Calculated properties

| formula | symmetry | system | theory | remark | result |
|---|---|---|---|---|---|
| adsorbed AlH₃(N(CH₃)₃) on CoAl(110) with mixed Al/Co termination and a precoverage of 6.6 CO per nm² | - | cell cross-section 0.91 nm^2 | rev-vdW-DF2 | - | longest Al-H bond length in the adsorbate 1.78 Å |
| hydroxylated anatase TiO₂(001) with 4.7 terminal OH/nm² | - | reaction (O)2Ti(NMe2)2* + H2O → (O)2Ti(NMe2)(OH)* + HNMe2 (co-reactant's ligand exchange; following O-H* + Ti(NMe2)4 → O-Ti(NMe2)3* + HNMe2 and then O-H* + O-Ti(NMe2)3* → (O)2Ti(NMe2)2* + HNMe2; the grafted Ti is bonded to two O of the surface), periodic surface cell, 1.28 nm² | RPBE//r²SCAN+rVV10 | not checked against measurements; the starting fragment isn't quite the equation's | overall reaction energy, from separated reactants to separated products -0.49 eV; energy of the adsorbed products relative to the separated reactants, before desorption -0.64 eV; energy of desorption of the gaseous product 0.15 eV |
| RuTi | Pm3̄m | C bound to the Ti vacancy, C adjacent to 4 Ru and 1 Ti, including the cost of creating the vacancy, CH₄ as C source with H₂ as by-product, elemental reservoir for the removed Ti | PBEsol on rescaled r²SCAN geometries | not checked against measurements | solution energy without ZPE correction 5.93 eV; solution energy including r2SCAN zero-point energy 5.36 eV |
| germanium (Ge) | - | C_Ge–N_Ge pair, at the measured lattice, charge -1, C3v symmetry, local vibrational mode: the 3rd highest of 3, shared by the defect's N and C | r2SCAN | a nearby empty level may soften the modes too much; the cell may be too small | harmonic wavenumber 310 cm^-1; harmonic wavenumber for a supercell of 64 lattice sites with single-k-point sampling 314 cm^-1; harmonic vibrational wavenumber after ¹²C → ¹³C isotopic substitution of the defect's C 306 cm^-1; harmonic LVM frequency (defect nitrogen as ¹⁵N instead of ¹⁴N) 309 cm^-1 |
| Ni(CH₂CHCH₂)(a) → Ni(CH₂CHCH)(a) + H(a) on the Al-terminated (100) face of NiAl | - | - | RPBE//rev-vdW-DF2 | this method puts whole depositions too far uphill | surface reaction energy ΔE, each adsorbate in its own cell -0.03 eV |
| gas-phase dissociative electron attachment e⁻ + YCp2(SH) → YCp2 + SH⁻ | - | - | B2GP-PLYP-D3(BJ)//ωB97X-D3(BJ) | not checked against measurements | thermochemical reaction threshold ΔE(0 K) 2.16 eV |
| amorphous In-Ga-Zn oxide (In:Ga:Zn = 2:2:1) | - | O atom (neighbours Zn at 1.99 Å (which has 4 O), In at 2.12 Å (5 O), In at 2.21 Å (5 O), In at 2.25 Å (6 O)), defect-free, quenched sample 5, 1 eV broadening, energy scale calibrated to ZnO's measured peak | r²SCAN with a full core hole | such values missed their lab check; a learned potential made the glass | oxygen K-edge XAS onset (0.25 Mb cross-section threshold) 531.94 eV; intensity-weighted mean energy of the O K-edge absorption (528–548 eV) 538.06 eV; O K-edge NEXAFS peak position (1st of 3) 533.7 eV; energy of the 2nd of 3 maxima in the oxygen K-edge X-ray absorption spectrum 536.8 eV; O K-edge absorption peak energy (3rd of 3 peaks) 540.1 eV |
| gas-phase abstraction Ir(EtCp)(CO)2 + O → Ir(cyclo[C(CH2CH2)CHCHCHCH])(CO)2 + OH | - | - | PW6B95-D3(BJ)//ωB97X-D3(BJ) | the same calculation in ωB97M-V missed its lab check on transition metals' reaction enthalpies | reaction enthalpy ΔH_r (298 K) -4.8 kJ/mol |
| amorphous Ga-Zn-O with Ga:Zn = 1:5 | - | O atom (bonded to 4 Zn; 3.17 Å from the defect) at an O vacancy (charge 0; the missing O was bonded to 1 Ga and 3 Zn; nearest metals Zn at 1.4 Å, Zn at 1.8 Å, Zn at 1.9 Å, Ga at 3.0 Å and Zn at 3.4 Å) | LAK on r²SCAN geometries | such values missed their lab check; a learned potential made the glass; includes a lasting rearrangement of the glass | ¹⁷O QCC (C_Q) -1.48 MHz |
| Hf-site Sr in O-enriched Mo(110)/m-HfO₂(010)/Mo(110) (+5.6 O/nm²) | - | 2.9 Å from the outermost electrode plane at interface 1, site bonded to 7 O, 9.4×10¹³ cm⁻² | LAK | one site in one model; only its sign was checked against measurements | electron injection barrier shift (positive = EWF increase) 0.27 eV |
| Si(110) slab with every first-layer Si singly terminated by H | - | Ru atom (in HO4Ru; bonded to H and 4 O, and to 2 Si of the surface) of reacted RuO4 (split into HO3Ru (with H from the slab, on Si) and O (on Si)), areal coverage of 0.80 per square nanometer | r²SCAN+rVV10 | other products may be lower | bonded Ru–H distance 1.54 Å; smallest bonded Ru–O distance 1.99 Å; maximum Ru–O bond length 2.46 Å; shortest adsorbate–surface Ru–Si distance 2.41 Å; max. Ru-Si bond length (adsorbate-substrate) 2.43 Å; height above the topmost non-hydrogen atom of the adsorbate-free surface 0.1 Å |
| Ni2Al3 | P-3m1 | - | r2SCAN | - | bulk DOS at the Fermi level 0.245 states/(eV atom) |
| monoclinic HfO₂(1̄11) after fluorination to a coverage of 18.3 F/nm² | - | one impact of a neutral 50 eV Ar atom, impinging along the normal 0.1 Å from the top atom (F), path 0.08 Å from F raised 1.8 Å above the top and 0.69 Å from Hf at the top, 0 K substrate | r2SCAN | not checked against measurements; one trajectory, not a mean | post-impact energy of the relaxed slab and all species leaving it, kinetic energy excluded, with respect to the original slab and the isolated projectile 7.86 eV |
| ZnF₂ (110) surface | - | ligand transfer F* + SiHCl(CH3)2 → H* + SiFCl(CH3)2, which hands H to a top Zn atom (originally bonded to 5 F), 1.65 nm^2 surface supercell | ωB97M-V//r²SCAN+rVV10 | not checked against measurements | reactant adsorption energy before reaction (negative means binding) -1.04 eV; net reaction energy including product desorption, relative to the separated reactants -0.02 eV; ΔE from separated reactants to adsorbed products, prior to desorption -1.13 eV; ΔE_des of the gaseous product 1.11 eV |
| the gas-phase ligand exchange WO(CH3)Cl3 + Al(CH3)3 → WO(CH3)2Cl2 + Al(CH3)2Cl | - | - | PBE0-D3(BJ)//ωB97X-D3(BJ) | not checked against measurements; DFT didn't confirm the whole path | TS enthalpy at 298 K relative to separated reactants (singlet pathway, step 2 of 2) -28.7 kJ/mol |
| W_3 on graphene | - | before reaction with the surface | rev-vdW-DF2 | the same calculation in r2SCAN+rVV10 missed its lab check | flat-lying to heaped or upright conversion energy -0.17 eV |
| fluorinated m-ZrO₂(1̄11), F areal density 18.0 × 10¹⁴ cm⁻² | - | ligand transfer F* + SiBr4 → Br* + SiFBr3, which hands Br to a top Zr atom (originally bonded to 5 F and 3 O), 1.33 nm^2 surface supercell | HSE06-D3(BJ)//r²SCAN+rVV10 | r2SCAN+rVV10 missed its lab check on barriers; no saddle was found; the product has a lower form; the starting site has a lower form; the surface is metastable, as it has a lower form | E(TS) − E(adsorbed state) 1.31 eV; max_(i<j) (E_j − E_i) along the reaction path, including desorption 1.31 eV |
| amorphous In-Zn-O with In:Zn = 1:3 | - | O atom (bonded to 4 Zn; 3.05 Å from the defect) at an O vacancy (charge 0; the missing O was bonded to 1 In and 3 Zn; nearest metals Zn at 1.6 Å, Zn at 1.8 Å, Zn at 1.8 Å, In at 2.6 Å and Zn at 3.1 Å) | r2SCAN | not checked against measurements; a learned potential made the glass; with the core hole its sign may differ | initial-state ΔBE(O 1s) vs. the O mean in the defect-free film -0.20 eV; initial-state ΔBE(O 1s) vs. the same atom without the defect 0.00 eV |
| aluminum nitride (AlN) | - | Cr_Al defect, charge q = 0, 2S = 3, direction-averaged | HSE06 (partly with r²SCAN force constants) + T-matrix and Boltzmann transport | the same calculation in r2SCAN missed its lab check; leaves out scattering by the defect's spin or reorientation; from a small supercell, whose images affect the defect strongly; the force constants are rough | κ_ph (T = 300 K, n_def = 1 × 10¹⁷ cm⁻³) 339 W/mK; lattice thermal conductivity at 300 K for a defect concentration of 1 × 10¹⁸ cm⁻³ 329 W/mK; lattice heat conductivity for 1 × 10¹⁹ defects per cubic centimeter at 300 K 269 W/mK; lattice thermal conductivity κ_L (300 K, 1e20 defects/cm³) 141 W/mK; κ_lat(300 K) at a defect concentration of 1×10²¹ cm⁻³ 45.0 W/mK |
| SiH₃SiH₂/NiSi(010) (Ni/Si-terminated, axis convention b < a < c) | - | - | RPBE//rev-vdW-DF2 | the same calculation in rev-vdW-DF2 missed its lab check | formation energy referenced to gas-phase SiH₄ and H₂ -0.71 eV |
| 4H-silicon carbide | - | S_C–Va_Si pair, 4H host, C-sublattice h site and Si-sublattice k site, -1 charge state, spin-1/2, near-C1 symmetry | HSE06 | - | total carbon spin population 0.92 electrons; total sulfur spin population 0.02 electrons; total silicon spin population 0.06 electrons |
| α-cristobalite SiO₂(101) with a single-silanol density of 4.9 nm⁻² | - | band of the symmetric Mo-Cl stretch of Cl bonded to Mo (one mode per cell) at the reacting site before the step O-MoCl4* + AlMe3 → O-MoMeCl3* + AlMe2Cl (earlier: MoCl5 binds at O-H and loses Cl as HCl), supercell cross-section 1.6 nm² | rev-vdW-DF2 | not checked against measurements | IR intensity per cell with the field normal to the surface 18 km/mol |
| bare Ir(111) | - | surface Ir atom (bonded to 9 Ir, and to N of the adsorbate; 0.1 Å above the adsorbate-free surface's top heavy atom; one of 2 alike) beside intact adsorbed Al(NMe2)3, coverage 0.98 per nm² | r²SCAN+rVV10 | - | shortest Ir–Ir bond 2.69 Å; Ir-Ir bond length (max) 2.82 Å; Ir–N bond length to the adsorbate 2.17 Å |
| 5-layer stack of InSe in AbbA CaaC AbbA BccB CaaC stacking | - | stacking listed bottom to top, anions in uppercase | LDA | not checked against measurements; the LDA lacks long-range dispersion | binding energy per interface between layers 10.19 meV Å⁻² |
| amorphous In-Ga-Zn oxide (In:Ga:Zn = 3:1:1) | - | Zn atom (neighbours O at 1.88, 1.91, 2.03 and 2.13 Å; nearest metal Ga at 3.01 Å), defect-free, quenched sample 8 | r²SCAN ΔSCF | not checked against measurements; a learned potential made the glass | Zn 2p core-level binding energy shift relative to the Zn average in the defect-free film 0.21 eV |
| HZO (HfZrO₄) | Pc | Mn_Hf defect, polar orthorhombic phase, Hf and Zr in alternate (001) planes, charge -1, spin 2, about C1 symmetry, nucleus: O with 1 Mn at 1.97 Å, 1 Hf at 2.07 Å and 1 Zr at 2.20 Å, 1.97 Å from the atom with the most spin | r²SCAN on HSE06 geometries | - | Voronoi spin population of the atom -0.004 electrons |
| bare α-Al₂O₃(11̄02) slab | - | ordered monolayer of the amine C8H19N (R-NH2 → RNH2*, R = octyl), 4.11 molecules/nm², 1 per cell | rev-vdW-DF2 | this kind of calculation missed its lab check; such changes were mostly too negative | coating-induced vacuum level shift without band bending -2.19 eV |
| OsAl | Pm3̄m | Hf_Al defect, element-rich limits at μ_i = μ_i(pure element) or where a vacancy formation energy reaches zero, other compounds neglected | RPBE on r²SCAN geometries | not checked against measurements | solution energy of Hf under Os-rich conditions, relative to bulk Hf -1.10 eV; solution energy of Hf under Al-rich conditions, relative to bulk Hf -0.37 eV |
| TiN(111), with a full layer of NH in the places of the next N | - | reaction N-TiI3* + NH3 → N-TiI2(NH2)* + HI (co-reactant's ligand exchange; following N-H* + TiI4 → N-TiI3* + HI; the grafted Ti is bonded to one N and two NH of the surface), periodic surface cell, 0.93 nm² | RPBE//r²SCAN+rVV10 | not checked against measurements; the reference surface isn't in its lowest form | reactant adsorption energy (negative if bound) -0.35 eV; overall reaction energy, from separated reactants to separated products 0.90 eV; ΔE_rxn from the separated reactants to the separated products, at the most favourable site found 0.75 eV; energy of the adsorbed products relative to the separated reactants, before desorption 1.15 eV; energy of desorption of the gaseous product -0.25 eV |
| cassiterite (tin dioxide) | - | Fe hopping between interstitial positions, path: the lowest for long-range travel along one line, charge +3 | HSE06 | the supercell may bias an open shell's anisotropy; not checked against measurements | lowest principal value of the migration dipole tensor, P_saddle − ⟨P_ground⟩ with the ground state averaged over its orientations (positive when it dilates the lattice) 2.5 eV; middle eigenvalue of ΔP = P_saddle − ⟨P_ground state⟩, with ⟨ ⟩ the average over orientations (positive for lattice expansion) 2.5 eV; largest eigenvalue of ΔP_ij = P_ij(saddle) − ⟨P_ij(ground state)⟩ averaged over orientations (positive for lattice expansion) 2.8 eV |
| single Si vacancy in the near-interface region of SiO₂ on (111)-oriented Si | - | in Si, d = 1.9 Å from interface 1, site CN = 4 (Si), E_F − E_V(Si) = 0, referenced to Si | HISS | one site in one model; not checked against measurements | ΔH_f (q = +2) 3.32 eV; ΔH_f (q = +1) 3.30 eV |
| MgZnO₂ | Pmc2₁ | Na_Mg defect, atomically ordered alloy, each species in equilibrium with its pure elemental phase | rev-vdW-DF2 with HSE06 band edges | not checked against measurements | formation energy for E_F in the middle of the band gap 4.01 eV; thermodynamically stable charge state at E_F = E_VBM + E_g/2 -1 e |